{"formula": "asymmetrical [110] tilt boundary (-6 6 7)∥(-7 7 5) (12.7° misorientation) in NiAl with the CsCl structure", "xc": "r2SCAN + Landauer transport", "remark": "this method missed its lab check on pure metals' clean boundaries; a form of nearly equal energy has another resistance", "ASR (area-specific resistance) [fΩ m²]": 0.376, "mean electron reflection probability [%]": 28.8, "Landauer G/A [×10¹⁵ S/m²]": 0.7650}
{"formula": "Σ59 (553)[1-10] symmetric tilt grain boundary in rock-salt HfN", "xc": "PBEsol with spin–orbit coupling + Landauer transport", "remark": "the same calculation in r2SCAN missed its lab check on pure metals' clean boundaries; a lower structure may exist; may depend on the cell's size", "ASR (area-specific resistance) [fΩ m²]": 3.16, "mean electron reflection probability [%]": 78.5, "Landauer G/A [×10¹⁵ S/m²]": 0.2485}
{"formula": "bcc W(001)/W(001) interface with 3.3 × 10¹⁴ O atoms/cm² between the two sides", "case": "lower layer first, close-packed rows parallel", "xc": "PBEsol with spin–orbit coupling + Landauer transport", "remark": "the same calculation in r2SCAN missed its lab check on sharp joins of pure metals; an idealized interface", "ASR (area-specific resistance) [fΩ m²]": 0.671, "mean electron reflection probability [%]": 35.5, "Landauer G/A [×10¹⁵ S/m²]": 0.5286}
{"formula": "the L10 TiAl(101) / 7.2 Cl atoms per nm² / L10 TiAl(101) junction", "case": "listed from the bottom up, close-packed rows parallel, the two leads aligned", "xc": "PBEsol + Landauer transport", "remark": "the same calculation in r2SCAN missed its lab check on sharp joins of pure metals; an idealized interface; its magnetic state is unsure; a lower structure may exist", "ASR (area-specific resistance) [fΩ m²]": 2.42, "mean electron reflection probability [%]": 67.8, "Landauer G/A [×10¹⁵ S/m²]": 0.2805}
{"formula": "bcc Mo(110) / 4 atomic planes of CsCl-type NiAl(110) / bcc Mo(110) junction", "case": "stack listed bottom to top, 6:4:6 surface unit cells, maximum strain 3.1%, twist between close-packed rows of successive crystals 16° then 16°", "xc": "LAK + Landauer transport", "remark": "the same calculation in r2SCAN missed its lab check on sharp joins of pure metals; an idealized interface", "ASR (area-specific resistance) [fΩ m²]": 2.71, "mean electron reflection probability [%]": 74.6, "Landauer G/A [×10¹⁵ S/m²]": 0.2758}